Within r2SCAN, Rb2LiAsO4 in Cmc2_1 is found to have an electron DOS effective mass of 0.47 m_0, an electron effective density of states (Nc) at 300 K of 8e+18 per cm³, an energy separation between the two lowest conduction bands of 1.74 eV, a hole effective mass mp* of 5.2 m_0, a mdh* of 6.4 m_0 and a 300 K effective density of valence-band states NV of 4e+20 per cm³.